DFT results

We ran r²SCAN+rVV10//rev-vdW-DF2 on the surface reaction SiH2Cl2* → SiH2Cl* + Cl* on CsCl-type RuSi (110), Ru/Si-terminated, carrying 12.3 O per nm² beforehand (0.97 nm² cell) (remark: the same calculation in rev-vdW-DF2 missed its lab check on clean surfaces' barriers; the layer has a lower arrangement that the search missed; the surface itself rearranges; the layer rearranges into a higher form than its reference, and a lower one may exist; the search may have missed a lower arrangement of the layer; may include a further rebuilding of the surface; only an estimate, as no saddle converged) and found that its transition-state energy referenced to the vapor-phase reactant is 1.48 eV.
When the reaction CH3CH2OH* → CH3CH2O* + H* on Ru(0001) precovered with 2.9 PF3 per nm² (1.02 nm² cell) is calculated with r²SCAN+rVV10//rev-vdW-DF2 (remark: the same calculation in rev-vdW-DF2 missed its lab check on clean surfaces' barriers; any barrier to entering the layer is left out), the transition-state energy referenced to the vapor-phase reactant is -0.28 eV.
When CH3CH2I(ads) → CH3CHI(ads) + H(ads) on Mo(110) at a PhEt precoverage of 1.7 nm⁻² (1.75 nm² cell, PhEt: ethylbenzene) is calculated with optB88-vdW//rev-vdW-DF2 (remark: the same calculation in rev-vdW-DF2 missed its lab check on clean surfaces' barriers; the barrier may be far too high, as the path may not begin at the reactant's lowest pose; the layer rearranges into a higher form than its reference, and a lower one may exist; the search may have missed a lower arrangement of the layer; the path may rise further; any barrier to entering the layer is left out; only an estimate, as no saddle converged; further bonds break past the saddle; the top lies below the separated reactants or products), the transition-state energy referenced to the vapor-phase reactant is -0.76 eV.
We ran RPBE//rev-vdW-DF2 on the splitting of surface-bound WO2Cl2 into adsorbed WOCl2 and one oxygen adatom on the silicon-terminated (112) face of tetragonal WSi2 precovered with 8.0 chlorine atoms per square nanometer (1.24 nm² cell) (remark: the layer has a lower arrangement that the search missed; the surface itself rearranges; the layer rearranges into a higher form than its reference, and a lower one may exist; may include a further rebuilding of the surface) and found that its transition-state energy referenced to the vapor-phase reactant is 2.86 eV and its transition-state destabilization relative to the clean surface, both energies referenced to the gas (positive = less stable) is 3.14 eV.
When the reaction Rh(acac)(cod)* → Rh(CH3C(O)CHC(CH2)O)(cod)* + H* on Rh(211) precovered with 5.6 CH3 per nm² (1.78 nm² cell, acac: acetylacetonate, cod: 1,5-cyclooctadiene) is calculated with RPBE//rev-vdW-DF2, the transition-state energy referenced to the vapor-phase reactant is 4.21 eV.
When the reaction SiHCl3* → SiCl3* + H* on Si-terminated CoSi2(111) precovered with 3.6 CO per nm² (1.12 nm² cell) is calculated with RPBE//rev-vdW-DF2, the transition-state energy referenced to the vapor-phase reactant is 1.30 eV and the transition-state destabilization relative to the clean surface, both energies referenced to the gas (positive = less stable) is 0.35 eV.
We ran RPBE//rev-vdW-DF2 on the reaction Mo((CH3)3CN)2(N(CH3)2)2* → Mo((CH3)3CN)2(N(CH3)2)* + N(CH3)2* on Mo/Si-terminated tetragonal MoSi2(110) (remark: only an estimate, as no saddle converged) and found that its transition-state energy referenced to the vapor-phase reactant is 0.89 eV.
We ran rev-vdW-DF2 on the elementary step RhF6* → RhF5* + F* over Al/Rh-terminated RhAl(110) with 15.8 Al adatoms per nm² (1.01 nm² cell) (remark: this method missed its lab check on clean surfaces' barriers; the surface itself rearranges; only an estimate, as no saddle converged; a reactant or product has no intact minimum) and found that its transition-state energy referenced to the vapor-phase reactant is -9.36 eV.
When the TaI5* → TaI4* + I* step on Al-terminated Al3Ta(110) at a C2H5 precoverage of 5.0 nm⁻² (1.4 nm² cell) is calculated with rev-vdW-DF2 (remark: this method missed its lab check on clean surfaces' barriers; the layer rearranges into a higher form than its reference, and a lower one may exist; any barrier to entering the layer is left out), the transition-state energy referenced to the vapor-phase reactant is -0.28 eV.
We ran optB88-vdW//rev-vdW-DF2 on the Si2H6* → SiH3SiH2* + H* step on Si-terminated TaSi2(10-12) at a CH3 precoverage of 7.9 nm⁻² (1.53 nm² cell) (remark: the same calculation in rev-vdW-DF2 missed its lab check on clean surfaces' barriers; the layer has a lower arrangement that the search missed; the layer rearranges into a higher form than its reference, and a lower one may exist; the barrier may be too low, as DFT didn't follow the whole path; any barrier to entering the layer is left out) and found that its transition-state energy referenced to the vapor-phase reactant is 0.09 eV.
We ran optB88-vdW//rev-vdW-DF2 on the reaction Ni(dmap)2* → Ni(CH3N(CH3)CH2C(CH3)O)(dmap)* + H* on Ni/Si-terminated NiSi(111) precovered with 3.9 I per nm² (1.54 nm² cell, dmap: 1-dimethylamino-2-propoxide) (remark: the same calculation in rev-vdW-DF2 missed its lab check on clean surfaces' barriers; the saddle has no imaginary mode on a rigid slab; any barrier to entering the layer is left out) and found that its transition-state energy referenced to the vapor-phase reactant is -1.81 eV.
When the reaction Ir(EtCp)(cod)* → Ir(cyclo[CCH2CH2CHCHCH2CH2CH])(EtCp)* + H* on Ir(211) precovered with 1.1 (EtCp) per nm² (1.82 nm² cell, cod: 1,5-cyclooctadiene) is calculated with r²SCAN+rVV10//rev-vdW-DF2 (remark: the same calculation in rev-vdW-DF2 missed its lab check on clean surfaces' barriers; the barrier may be far too high, as the path may not begin at the reactant's lowest pose; the layer rearranges into a higher form than its reference, and a lower one may exist; the search may have missed a lower arrangement of the layer; any barrier to entering the layer is left out), the transition-state energy referenced to the vapor-phase reactant is -3.69 eV.